Simulation summary

PBE predicts that V4PdAs [P4/mcc] has an E_f of -0.06 eV per atom.

rev-vdW-DF2 predicts that InB₅N₃P₃ [P6̄m2] has an E_f of 0.50 eV per atom.

PBE predicts that CdI2-type SiS₂ (remark: doubtful: it includes the strain energy of another functional's geometry) has an E_f of -0.54 eV per atom. As measured, SiS2 (Ibam) has a formation enthalpy of -250.6 kJ/mol (298 K).

PBE+D3(BJ) gives Sn₂GeSiO₈ [Pmmm] (remark: doubtful: it includes the strain energy of another functional's geometry) an E_f of -1.72 eV per atom.

PBEsol gives the Ti-Ta-W-Mo compound TiTaW₂Mo₄ [P4/mmm] an E_f of -0.14 eV per atom.

LDA gives Ni₂PF [R3̄m] (remark: doubtful: it includes the strain energy of another functional's geometry) an E_f of -0.76 eV per atom.

PBE predicts that Mn₄Pd₇Ge₆ (manganese palladium germanide) [Im3̄m] has an E_f of -0.27 eV per atom.

LDA gives ScB₃N₄ [P6̄m2] (remark: doubtful: it includes the strain energy of another functional's geometry) an E_f of -0.11 eV per atom.

PBE+D3 predicts that alpha-Si₃N₄ (remark: doubtful: it includes the strain energy of another functional's geometry) has an E_f of -1.23 eV per atom. Experimentally, it has a formation enthalpy of -1.227 eV/atom (α).

TPSS predicts that Sn3S2Se [I4/mmm] has an E_f of -0.47 eV per atom.

PBE predicts that PbTiO₂Te [P4/mmm] has an E_f of -1.25 eV per atom.

PBE gives ZrFeAs (zirconium iron arsenide) [Pnma] an E_f of -0.78 eV per atom.

r2SCAN gives Nb₆CN₅ [P2/m] an E_f of -1.10 eV per atom.

LDA gives CaCd₃Zn₂O₆ (calcium cadmium zinc oxide) [P3m1] (remark: doubtful: it includes the strain energy of another functional's geometry) an E_f of -1.51 eV per atom.

PBEsol gives ThCr2Si2-type LaCo₂P₂ an E_f of -1.08 eV per atom.

PBE gives infinite-layer CaCoO₂ [P4/mmm] an E_f of -1.83 eV per atom.

PBE gives CaRhO₂S [P4/mmm] an E_f of -1.08 eV per atom.

vdW-DF-cx gives ordered GeSe₀.₇₅Te₀.₂₅ [Pm] an E_f of -0.23 eV per atom.

PBE predicts that Zr₄Ni₂P₅ (zirconium nickel phosphide) [P3̄m1] has an E_f of -1.19 eV per atom.

LDA predicts that InGe₂BiSe₅ [P3m1] (remark: doubtful: it includes the strain energy of another functional's geometry) has an E_f of -0.28 eV per atom.

PBEsol predicts that the Ca-Sn compound CaSn [Cmcm] has an E_f of -0.70 eV per atom. Experimentally, CaSn (Cmcm) has a formation enthalpy of -38 kcal/mol (298 K).

MACE-MPA-0 (machine-learned potential) predicts that CdHgZn₂S₄ (cadmium mercury zinc sulfide) [P3m1] has an E_f of -0.57 eV per atom.

vdW-DF-C09 gives FeSnS3 [R3m] (remark: not the ground state) an E_f of -0.52 eV per atom.

PW91 gives InGa₅As₆ (indium gallium arsenide) [Cm] (remark: doubtful: it includes the strain energy of another functional's geometry) an E_f of -0.32 eV per atom.